Within PBE, OS<sub>3</sub>Sr<sub>4</sub> [Pm-3m, No. 221] (remark: doubtful: the cell and its end members may not have kept one structure) is found to have a mixing energy relative to SrO and SrS in the Fm-3m structure of 144.3 meV atom⁻¹.
O<sub>3</sub>SSr<sub>4</sub> [Pm-3m, No. 221] was studied in LDA (remark: doubtful: the cell and its end members may not have kept one structure), where its mixing energy relative to SrO and SrS in the Fm-3m structure equals 244.3 meV atom⁻¹.